Calculated properties

Within GGA-PBEsol, CdSnSb2 (I-42d) (-1.2% biaxial strain in the (100) plane) is found to have a cell volume per atom of 34 Å³ per atom.
TiGeO4 (Cmmm) (-1.5% uniaxial strain along [001]) was studied in rigid-ion Morse (force field), where its cell volume per atom equals 10 Å³ per atom.
B4CO4 (I-4) was studied in DFT-LDA, where its cell volume per atom equals 7 Å³ per atom.
Within HISS, As2Te2Se (Immm) is found to have a cell volume per atom of 26 Å³ per atom.
ZnSn2 (Fm-3m) was studied in AM05, where its cell volume per atom equals 25 Å³ per atom.
Within GGA-PBEsol, CdBiO2I (I4mm) is found to have a cell volume per atom of 20 Å³ per atom.
Within PET-OMat-S (machine-learned potential), In3GaSbAs3 (R3m) is found to have a cell volume per atom of 30 Å³ per atom.
Within TM, Ta2NbWSe6 (R3) is found to have a cell volume per atom of 20 Å³ per atom.
Within r2SCAN+D4, CsK2AsO4 (I-42m) (at 5 GPa) is found to have a cell volume per atom of 18 Å³ per atom.
Within vdW-DF2, Rb2V2Br5Cl (Amm2) (remark: not the ground state) is found to have a cell volume per atom of 32 Å³ per atom.
Within HSE06 hybrid DFT, WRu3Al2 (P4/mmm) (+1% biaxial strain in the (100) plane) is found to have a cell volume per atom of 14 Å³ per atom.
Mg2Zn3STe4 (R3m) (+1% biaxial strain in the (11-20) plane) was studied in r2SCAN meta-GGA, where its cell volume per atom equals 29 Å³ per atom.